First-principles data

crystal	symmetry	system	functional	remark	work function [eV]
La-Au-Ag compound LaAu2Ag2	I4/mmm, tetragonal	(100) slab, 4.0 Å film	HSE06	-	3.97
Mg-Rh-Al compound MgRh2Al	P4/mmm, tetragonal	(110) slab, 10.6 Å film	WC	-	4.28
EuOBr	P4/nmm	(101) surface, 10.6 Å film	PBEsol	-	4.31
Mg-Y-Au compound MgY2Au	P4/mmm, tetragonal	(110) slab, 5.2 Å film	PBEsol	-	3.67
Mg-Ga-Al compound Mg3Ga2Al	-	(010) film, about 7 Å thick ({001} on the underlying tetragonal axes), with In for the outermost Mg	PBEsol	-	4.19
Ru-Ir-Zn compound Ru2Ir3Zn	P4/mmm, tetragonal	(110) slab, 5.7 Å film	PBEsol	-	5.16
CuTeSe	P213, cubic	(110) slab, 8.9 Å film	HSEsol	-	5.36
iron niobium sulfide (FeNb2S6)	-	selenium substituting for sulfur (site 1 of 3) in a sheet, 1 in 18	r²SCAN	doubtful	5.60